Calculated properties

We ran PET-OMAD-S (machine-learned potential) on monoclinic Zr2V2WRe intermetallic in C2/m, no. 12 and found that its bulk modulus B_0 is 178 GPa.
When monoclinic lithium cobalt vanadium oxide (Li3Co2VO6) in C2/m, no. 12 is calculated with SevenNet-l3i5 (machine-learned potential), the bulk modulus B_0 is 110 GPa.
When monoclinic W3Nb intermetallic in P2/m, no. 10 is calculated with PET-OMAD-S (machine-learned potential), the bulk modulus B_0 is 258 GPa.
When monoclinic indium gallium selenide (InGaSe3) in Cm, no. 8 is calculated with PET-MAD-S 1.6 (machine-learned potential) (remark: doubtful: it relaxed to a cell whose proportions differ from the given one's by over 8%), the bulk modulus B_0 is 33 GPa.
We ran MACE-MPA-0 (machine-learned potential) on Al5P2As2Sb in I-4m2 and found that its bulk modulus B_0 is 81 GPa.
When hexagonal aluminium nitride (AlN) in P63/mmc, no. 194 is calculated with DFT-PBE, the bulk modulus B_0 is 241 GPa. When AlN (hexagonal, P63mc) is measured, the bulk modulus is 207.9 GPa.
We ran MACE-MPA-0+D3(BJ) (machine-learned potential) on HfZrSn2O8 in Cmm2 and found that its bulk modulus B_0 is 189 GPa.
We ran r2SCAN+D3(BJ)-ATM on cubic indium bismuth antimonide (In4Bi3Sb) in P-43m, no. 215 and found that its bulk modulus B_0 is 39 GPa.